Simulation summary

HSE06 hybrid DFT gives the Ca-Ir-Au compound CaIrAu (space group #74) a density of states within about 0.2 eV of the Fermi energy of 0.556 states/eV per atom.